Crystal  Space group  Functional  Result
LaOsRhB2  F222  DFT-r2SCAN  main component Vzz of the EFG tensor at Os 35.2 ×10²¹ V/m²; (Vxx − Vyy)/Vzz at the Os site 0.12; magnitude of e²qQ/h at the Os site 731 MHz; frequency of the uppermost Os NQR line 366 MHz
PtBi3Te  P21/m  r2SCAN+rVV10  main component Vzz of the EFG tensor at Pt 4.40 ×10²¹ V/m²; (Vxx − Vyy)/Vzz at the Pt site 0.21
Au2NbAl  P4/mmm  DFT-r2SCAN  main component Vzz of the EFG tensor at Au -2.92 ×10²¹ V/m²; (Vxx − Vyy)/Vzz at the Au site 0.00; magnitude of e²qQ/h at the Au site 38.6 MHz; frequency of the uppermost Au NQR line 19.3 MHz
Zr6PtZn5  Immm  DFT-r2SCAN  main component Vzz of the EFG tensor at Pt 2.36 ×10²¹ V/m²; (Vxx − Vyy)/Vzz at the Pt site 0.07
SrMg2IrGa  P4/mmm  DFT-r2SCAN  main component Vzz of the EFG tensor at Ir -15.7 ×10²¹ V/m²; (Vxx − Vyy)/Vzz at the Ir site 0.00; magnitude of e²qQ/h at the Ir site 310 MHz; frequency of the uppermost Ir NQR line 155 MHz
YAuSn  P63mc  DFT-r2SCAN  main component Vzz of the EFG tensor at Au 3.89 ×10²¹ V/m²; (Vxx − Vyy)/Vzz at the Au site 0.00; magnitude of e²qQ/h at the Au site 51.5 MHz; frequency of the uppermost Au NQR line 25.8 MHz
Nb3Ir2In3  P-62m  DFT-r2SCAN  main component Vzz of the EFG tensor at Ir -3.10 ×10²¹ V/m²; (Vxx − Vyy)/Vzz at the Ir site 0.00
BaSr2CaZn  P4/mmm  DFT-r2SCAN  main component Vzz of the EFG tensor at Ba 0.70 ×10²¹ V/m²; (Vxx − Vyy)/Vzz at the Ba site 0.00; magnitude of e²qQ/h at the Ba site 4.02 MHz; frequency of the uppermost Ba NQR line 2.01 MHz; (Vxx − Vyy)/Vzz at the Sr site 0.02
K3AuBi2  C2/c  r2SCAN+rVV10  main component Vzz of the EFG tensor at Au -48.8 ×10²¹ V/m²; (Vxx − Vyy)/Vzz at the Au site 0.23; magnitude of e²qQ/h at the Au site 645 MHz; frequency of the uppermost Au NQR line 326 MHz
Ca2Au4Al5  Fmmm  DFT-r2SCAN  main component Vzz of the EFG tensor at Au -21.4 ×10²¹ V/m²; (Vxx − Vyy)/Vzz at the Au site 0.19
HgFeF6  P-1  r2SCAN+U  main component Vzz of the EFG tensor at Hg -32.6 ×10²¹ V/m²; (Vxx − Vyy)/Vzz at the Hg site 0.21; magnitude of e²qQ/h at the Hg site 305 MHz; frequency of the uppermost Hg NQR line 154 MHz; main component Vzz of the EFG tensor at Fe -0.63 ×10²¹ V/m²; (Vxx − Vyy)/Vzz at the Fe site 0.66
SrPtGe  P213  DFT-r2SCAN  main component Vzz of the EFG tensor at Pt 29.9 ×10²¹ V/m²; (Vxx − Vyy)/Vzz at the Pt site 0.00
TaVNiPt  Pmmm  DFT-r2SCAN  main component Vzz of the EFG tensor at Pt -13.6 ×10²¹ V/m²; (Vxx − Vyy)/Vzz at the Pt site 0.23
Sr2AuGe  P21/m  DFT-r2SCAN  main component Vzz of the EFG tensor at Au 41.5 ×10²¹ V/m²; (Vxx − Vyy)/Vzz at the Au site 0.77; magnitude of e²qQ/h at the Au site 549 MHz; frequency of the uppermost Au NQR line 301 MHz
MgRhAu2  P4/mmm  DFT-r2SCAN  main component Vzz of the EFG tensor at Au 15.2 ×10²¹ V/m²; (Vxx − Vyy)/Vzz at the Au site 0.36; magnitude of e²qQ/h at the Au site 202 MHz; frequency of the uppermost Au NQR line 103 MHz
Pa2MgIr2  P4/mbm  DFT-r2SCAN  main component Vzz of the EFG tensor at Ir 27.5 ×10²¹ V/m²; (Vxx − Vyy)/Vzz at the Ir site 0.72
SrYAuS3  Cmcm  DFT-r2SCAN  main component Vzz of the EFG tensor at Au 13.4 ×10²¹ V/m²; (Vxx − Vyy)/Vzz at the Au site 0.98; magnitude of e²qQ/h at the Au site 177 MHz; frequency of the uppermost Au NQR line 102 MHz
Ir2HfAl  P4/mmm  DFT-r2SCAN  main component Vzz of the EFG tensor at Ir -4.23 ×10²¹ V/m²; (Vxx − Vyy)/Vzz at the Ir site 0.00; magnitude of e²qQ/h at the Ir site 83.4 MHz; frequency of the uppermost Ir NQR line 41.7 MHz; main component Vzz of the EFG tensor at Hf -8.63 ×10²¹ V/m²
CaPtCd  Pnma  DFT-r2SCAN  main component Vzz of the EFG tensor at Pt -13.7 ×10²¹ V/m²; (Vxx − Vyy)/Vzz at the Pt site 0.95
AuSc4Se2S  P2/m  DFT-r2SCAN  main component Vzz of the EFG tensor at Au 23.9 ×10²¹ V/m²; (Vxx − Vyy)/Vzz at the Au site 0.90; magnitude of e²qQ/h at the Au site 315 MHz; frequency of the uppermost Au NQR line 178 MHz
Y4AuTe2Se  P2/m  r2SCAN+rVV10  main component Vzz of the EFG tensor at Au 26.7 ×10²¹ V/m²; (Vxx − Vyy)/Vzz at the Au site 0.93; magnitude of e²qQ/h at the Au site 353 MHz; frequency of the uppermost Au NQR line 200 MHz
Cu2Ag2AuZn2  C2/m  DFT-r2SCAN  main component Vzz of the EFG tensor at Au 8.45 ×10²¹ V/m²; (Vxx − Vyy)/Vzz at the Au site 0.84; magnitude of e²qQ/h at the Au site 112 MHz; frequency of the uppermost Au NQR line 62.2 MHz
SrLaSi2  Cmcm  DFT-r2SCAN  main component Vzz of the EFG tensor at Sr -2.13 ×10²¹ V/m²; (Vxx − Vyy)/Vzz at the Sr site 0.06; magnitude of e²qQ/h at the Sr site 15.7 MHz; frequency of the uppermost Sr NQR line 2.62 MHz; main component Vzz of the EFG tensor at La 11.7 ×10²¹ V/m²; (Vxx − Vyy)/Vzz at the La site 0.17
BaAu2Ga  Pnma  DFT-r2SCAN  main component Vzz of the EFG tensor at Au -31.5 ×10²¹ V/m²; (Vxx − Vyy)/Vzz at the Au site 0.70